{"compound": "HfS₆Zr", "space_group": "Pm", "method": "PBE+D3(BJ)", "mean nearest-neighbour (NN) distance of hafnium for a coordination number of 8 [Å]": 2.609, "mean nearest-neighbour (NN) distance of zirconium for a coordination number of 8 [Å]": 2.622}
{"compound": "HfS3", "space_group": "P21/m", "method": "PBE+D3(BJ)", "mean nearest-neighbour (NN) distance of hafnium for a coordination number of 8 [Å]": 2.606}
{"compound": "HfMoNi₂Si₈", "space_group": "P2/m", "method": "DFT-PBEsol", "mean nearest-neighbour (NN) distance of hafnium for a coordination number of 8 [Å]": 2.669, "mean nearest-neighbour (NN) distance of molybdenum for a coordination number of 8 [Å]": 2.632}